rVV10 run on rhombohedral GeBiSbTe₄ (R3m) finished: electronic DOS in a window of about ±0.2 eV centered on the Fermi energy = 0.119 states/eV per atom
r2SCAN run on VFeGe (P-62m) finished: electronic DOS in a window of about ±0.2 eV centered on the Fermi energy = 0.565 states/eV per atom, spin polarization around the Fermi energy = 26.35 %, largest local spin magnetic moment μ_spin = 1.873 Bohr magnetons